First-principles data

Crystal & Case & Theory & Remark & net Bader charge of the phosphorus atom under attack [e] & Partial charge (Bader) on the leaving O [e] & Bader charge of the bromine from the molecule [e] & Atoms-in-molecules (AIM) net charge of the transferred hydrogen [e] \\
\hline
phosphosilicate glass with one P to eight Si (modelled as Si32P4O74) & reaction P-O + HBr → P-Br + H-O of one molecule with one P-O bond, at one 1.58 Å bond picked for a low transition state and for a low product, with the attacked P bonded to 4 O, and the leaving O to 1 P and 1 Si at an angle of 143° to the bond, at the transition state & r2SCAN+rVV10 & the glass is a bond-switching model; other bonds change too; the highest of 2 saddles; a higher saddle may lie on the way & 3.37 & -1.53 & -0.37 & 0.68 \\